Crystal & Case & Method & Remark & Mean Hf-O bond length between it and the substrate before the kick [Å] & r(Hf–Cl) of the bond to the substrate prior to the kick [Å] & pre-recoil Bader charge Q_B of the Hf that receives the kick [e] & avg. Bader charge (bonded Cl neighbors, pre-kick) [e] & avg. Bader charge (bonded O neighbors, pre-kick) [e] \\
\hline
a-HfO2, initially bare, with O swapped for 2 Cl at 0.8 nm⁻² & recoil ejection of Hf from the surface, out-of-plane outward kick to Hf, surface bonds 5 Hf-O and 1 Hf-Cl, 1.50 Å below the highest atom, 1.19 nm² cell, T 0 K & r²SCAN & a learned potential made the glass & 2.10 & 2.56 & 2.55 & -0.68 & -1.27 \\